breakdown of CH₂NH already adsorbed on tungsten (110) into CH₂* and NH* by rev-vdW-DF2 → C-N distance in the transition state (breaking bond) 1.99 Å, magnitude of the transition state's imaginary frequency (rigid slab) 520 cm-1, net Bader charge on the adsorbate in the transition state -1.21 e, zero-point correction to the forward barrier -0.09 eV
amorphous SiO2 with 4.1 OH per nm², reaction Ru(dmbd)(CO)3 → Ru(dmbd)(CO)2* + CO (Ru(dmbd)(CO)3 = tricarbonyl(2,3-dimethylbutadiene)ruthenium) at a full inhibitor layer of bis(dimethylamino)dimethylsilane (bound by SiMe2(NMe2)2 + H* → SiC4H12N* + C2H7N; 2.1 per nm²), 1.45 nm² cell, gas at 10 Pa by transition-state theory on ωB97M-V//r2SCAN+rVV10 (remark: not checked against measurements; one patch of a glass that a learned potential made; the slab has a lower form; with estimated vibrations) → log10 of the net rate per site in s⁻¹, ignoring competing reactions (150 °C) -17.4, log10 of the net rate per site in s⁻¹, ignoring competing reactions (250 °C) -14.8, log10 of the net rate per site in s⁻¹, ignoring competing reactions (350 °C) -12.9
AlMe3 adsorbed on β-Si3N4(0001) with 6.0 Si-H and 6.0 NH per nm², associative (non-dissociative) adsorption at 0.67 nm⁻² by r2SCAN+rVV10 (remark: not checked against measurements; counts from the monomer, though the vapour can be largely dimers) → adsorption energy (negative if bound) -0.99 eV
freestanding (001)-oriented film of θ-phase Al₂O₃ (C2/m, 6 cation layers thick), 11.8 × 2.9 × 5.6 Å cell setting, 2×1 lateral supercell, uptake of 3 HF per 34 Å² of each surface by r2SCAN+rVV10 (remark: not checked against measurements) → effective coordination number in cation layer 1 (counted from the surface, mean of both faces) 4.8, effective coordination number in cation layer 2 (counted from the surface, mean of both faces) 4.9, effective coordination number in cation layer 3 (counted from the surface, mean of both faces) 4.9
gas-phase reaction InH2(NHtBu) → InH2(NH2) + Me2C=CH2 by PBE0-D3(BJ) (remark: not checked against measurements) → reaction enthalpy at 298 K 67.1 kJ/mol, reaction entropy at 298 K and 1 bar 178 J/(mol K)
silicon (Si), N substitutional paired with a monovacancy (N_{Si}–Vac_{Si}), total magnetic moment 1 μB for q = 0 and 0 μB for q = -1 by hybrid DFT (HSE06) (remark: the spin is unsure; such energies were too low in their lab check) → vertical emission energy if radiative (electron capture at charge 0) 0.08 eV, vertical photoionization energy (electron release from charge -1) 0.63 eV, vertical emission energy if radiative (hole capture at charge -1) 0.51 eV, vertical photoionization energy (hole release from charge 0) 1.06 eV
gas-phase DEA pathway from IrF₂(OH) to the fragment anion OH⁻ and its neutral counterpart IrF₂ by ωB97M-V//ωB97X-D3(BJ) (remark: not checked against measurements) → thermochemical threshold energy at 0 K 0.73 eV
aqueous equilibrium [Co(H2O)6]²⁺ + C2H4O7P2⁴⁻ ⇌ [Co(C2H4O7P2)(H2O)4]²⁻ + 2 H2O, ligand, in any protonation state: 1-hydroxyethane-1,1-diphosphonate by r2SCAN-D4/SMD//B3LYP-D4 with no outer waters (remark: the same calculation in ωB97M-V/SMD missed its lab check; the method's mean absolute error on like measurements is 8.8 log units) → log10 of the binding constant at 25 °C 30.4
loss of one H atom from adsorbed Rh(CH₂CHCH₂)(CO)₂ to the Rh(211) surface, leaving Rh(CH₂CHCH)(CO)₂* and H* by optB88-vdW//rev-vdW-DF2 (remark: the same calculation in rev-vdW-DF2 missed its lab check) → activation barrier from the adsorbed reactant 0.41 eV, energy of the transition state relative to the gas-phase reactant -3.76 eV
BHOC(CH₃)(CHC(CH₃)(O))* → BOC(CH₃)(CHC(CH₃)(O))* + H* on Ir(211) by RPBE//rev-vdW-DF2 → activation barrier from the adsorbed reactant 0.31 eV
gallium arsenide (GaAs) (space group F4̄3m, #216), periodically ordered alloy containing 1 C_As per 8 As lattice sites, modeled as electrically neutral Ga₈As₇C in a F4̄3m cell by DFT (r2SCAN) → mean lattice constant a (of the host's cell) 5.530 Å, volume change per C atom (from the pure host) -26.3 Å³
bare (001) surface of C54-TiSi₂, S atom (bonded to 2 C, and to Ti of the surface) of intact adsorbed thiophene, 0.64 nm⁻² coverage by PBEsol ΔSCF on r2SCAN+rVV10 geometries (remark: its lab check passed, but had no case like this; the thin slab distorts; the surface is metastable, as it has a lower form) → core-level S 2p3/2 binding energy (from the Fermi level, calibrated to one measured line) 163.38 eV
Zr(CH3NCH2)(N(CH3)2) adsorbed on Si-terminated ZrSi2(021) (axes c < a < b) by rev-vdW-DF2 → longest Zr-N bond length within the adsorbate 2.24 Å, longest C-N bond length within the adsorbate 1.47 Å
(Ca, Si)-codoped w-AlN with Ca on 25% and Si on 25% of cation sites, zero stress, one Al₂₄Ca₁₂Si₁₂N₄₈ special quasirandom structure (SQS), single-domain by r2SCAN+rVV10 (remark: this method missed its lab check) → piezoelectric constant d31 -3.0 pm/V, piezoelectric constant d15 -2.6 pm/V
adsorbate-free W(110) against non-crystalline Si₃N₄ with 4.3 NH₂ and 4.3 NH per square nanometre, initial uptake of tricarbonyl(cycloheptatriene)molybdenum after the inhibitor bis(dimethylamino)dimethylsilane (100 Pa; a layer with a one-molecule gap in each cell wherever it stays), under 10 Pa of precursor by transition-state theory on r2SCAN+rVV10 (no better than guessing on published processes) (remark: this method missed its lab check on sticking probabilities; first steps on ideal surfaces, not a film's selectivity; one patch of a glass that a learned potential made; the slab has a lower form; this approach missed its lab check on selectivity; uptake on W(110) may be too high) → log10 of the uptake rate on W(110) over that on Si3N4 (150 °C) 13.5, log10 of the uptake rate on W(110) over that on Si3N4 (250 °C) 12.0, log10 of the uptake rate on W(110) over that on Si3N4 (350 °C) 11.0
the gas-phase reaction MoCl5(PMe3) → MoCl5 + PMe3 by ωB97M-V//PBE0-D3(BJ) (remark: this method missed its lab check) → bond dissociation enthalpy at 298 K 138.7 kJ/mol, Gibbs energy of reaction at 298 K and 1 bar 90 kJ/mol, Gibbs energy of reaction at 500 K and 1 bar 56 kJ/mol, Gibbs energy of reaction at 700 K and 1 bar 22 kJ/mol